Calculations on trigonal Y<sub>2</sub>AlF<sub>9</sub> in P-3m1 with r2SCAN meta-GGA yield a linear pressure coefficient of E<sub>g</sub> of 32.0 meV/GPa, a theoretical band gap volume deformation potential of -2.91 eV, a theoretical volume deformation potential of the minimum direct band gap of -3.69 eV and an inverse volume compressibility of 91.0 GPa.

With r2SCAN meta-GGA, we obtain for orthorhombic SrNb<sub>8</sub>O<sub>14</sub> in Pbam a linear pressure coefficient of E<sub>g</sub> of 6.2 meV/GPa, a theoretical band gap volume deformation potential of -1.16 eV, a theoretical volume deformation potential of the minimum direct band gap of -1.46 eV and an inverse volume compressibility of 186 GPa.

With r2SCAN meta-GGA, we obtain for orthorhombic SrLu<sub>2</sub>O<sub>4</sub> in Pnma a linear pressure coefficient of E<sub>g</sub> of -12.9 meV/GPa, a theoretical band gap volume deformation potential of 1.72 eV, a theoretical volume deformation potential of the minimum direct band gap of 1.72 eV and an inverse volume compressibility of 134 GPa.

With r2SCAN meta-GGA, we obtain for monoclinic Sr<sub>2</sub>LaNbO<sub>6</sub> in P2<sub>1</sub>/c a linear pressure coefficient of E<sub>g</sub> of 12.6 meV/GPa, a theoretical band gap volume deformation potential of -1.67 eV, a theoretical volume deformation potential of the minimum direct band gap of -2.28 eV and an inverse volume compressibility of 132 GPa.

Calculations on triclinic C<sub>15</sub>H<sub>12</sub>F<sub>2</sub>O<sub>2</sub> in P-1 with r2SCAN+rVV10 yield a linear pressure coefficient of E<sub>g</sub> of -70.3 meV/GPa, a theoretical band gap volume deformation potential of 0.85 eV, a theoretical volume deformation potential of the minimum direct band gap of 1.00 eV and an inverse volume compressibility of 12.1 GPa.

With r2SCAN+U+rVV10, we obtain for trigonal MnCr<sub>2</sub>O<sub>8</sub> in P-3 a linear pressure coefficient of E<sub>g</sub> of 24.2 meV/GPa, a theoretical band gap volume deformation potential of -0.73 eV, a theoretical volume deformation potential of the minimum direct band gap of -0.56 eV, a d ln μ/d ln V of the magnetic moment μ of 0.02 and an inverse volume compressibility of 30.4 GPa.

Calculations on monoclinic CrH<sub>2</sub>P<sub>3</sub>O<sub>10</sub> in P2<sub>1</sub>/c with r2SCAN+U yield a linear pressure coefficient of E<sub>g</sub> of 48.3 meV/GPa, a theoretical band gap volume deformation potential of -1.69 eV, a theoretical volume deformation potential of the minimum direct band gap of -1.67 eV, a d ln μ/d ln V of the magnetic moment μ of 0.01 and an inverse volume compressibility of 35.0 GPa.

With r2SCAN meta-GGA, we obtain for monoclinic AuRhF<sub>5</sub> in C2/c a linear pressure coefficient of E<sub>g</sub> of 18.6 meV/GPa, a theoretical band gap volume deformation potential of -0.61 eV, a theoretical volume deformation potential of the minimum direct band gap of -0.89 eV, a d ln μ/d ln V of the magnetic moment μ of -0.07 and an inverse volume compressibility of 32.9 GPa.

As measured, ZnSnP2 (chalcopyrite, I-42d) has a pressure slope of the gap of 75 meV/GPa (300 K, absorption) and a bulk modulus of 69.4 GPa (298 K). Calculations on ZnSnP2 in P-4m2 with r2SCAN meta-GGA yield a linear pressure coefficient of E<sub>g</sub> of 34.6 meV/GPa, a theoretical band gap volume deformation potential of -2.58 eV, a theoretical volume deformation potential of the minimum direct band gap of -4.32 eV and an inverse volume compressibility of 74.6 GPa.

Calculations on monoclinic Cu<sub>2</sub>TeSe<sub>3</sub> in Cc with r2SCAN meta-GGA yield a linear pressure coefficient of E<sub>g</sub> of 5.3 meV/GPa, a theoretical band gap volume deformation potential of -0.22 eV, a theoretical volume deformation potential of the minimum direct band gap of -0.53 eV and an inverse volume compressibility of 42.1 GPa.

Calculations on monoclinic K<sub>2</sub>HAsO<sub>4</sub>·6H<sub>2</sub>O in Cc with r2SCAN meta-GGA yield a linear pressure coefficient of E<sub>g</sub> of 137 meV/GPa, a theoretical band gap volume deformation potential of -3.36 eV, a theoretical volume deformation potential of the minimum direct band gap of -3.10 eV and an inverse volume compressibility of 24.6 GPa.

Calculations on orthorhombic Pb<sub>3</sub>O(BO<sub>3</sub>)F in Pbcm with r2SCAN+rVV10 yield a linear pressure coefficient of E<sub>g</sub> of -55.6 meV/GPa, a theoretical band gap volume deformation potential of 2.32 eV, a theoretical volume deformation potential of the minimum direct band gap of 2.32 eV and an inverse volume compressibility of 41.8 GPa.

With r2SCAN+rVV10, we obtain for tetragonal Rb<sub>2</sub>TaSBr<sub>5</sub> in I4mm a linear pressure coefficient of E<sub>g</sub> of -84.9 meV/GPa, a theoretical band gap volume deformation potential of 1.49 eV, a theoretical volume deformation potential of the minimum direct band gap of 1.60 eV and an inverse volume compressibility of 17.5 GPa.

Calculations on monoclinic Ba<sub>3</sub>FeGe<sub>5</sub>O<sub>14</sub> in C2 with r2SCAN+U yield a linear pressure coefficient of E<sub>g</sub> of -8.8 meV/GPa, a theoretical band gap volume deformation potential of 0.75 eV, a theoretical volume deformation potential of the minimum direct band gap of 0.96 eV, a d ln μ/d ln V of the magnetic moment μ of 0.00 and an inverse volume compressibility of 84.9 GPa.

With r2SCAN+U, we obtain for rhombohedral Mn<sub>3</sub>GeO<sub>6</sub> in R3 a linear pressure coefficient of E<sub>g</sub> of -7.3 meV/GPa, a theoretical band gap volume deformation potential of 1.32 eV, a theoretical volume deformation potential of the minimum direct band gap of 1.47 eV, a d ln μ/d ln V of the magnetic moment μ of 0.23 and an inverse volume compressibility of 179 GPa.

Calculations on triclinic C<sub>10</sub>H<sub>10</sub>BrO<sub>5</sub>P in P-1 with r2SCAN+rVV10 yield a linear pressure coefficient of E<sub>g</sub> of -68.0 meV/GPa, a theoretical band gap volume deformation potential of 0.92 eV, a theoretical volume deformation potential of the minimum direct band gap of 0.75 eV and an inverse volume compressibility of 13.6 GPa.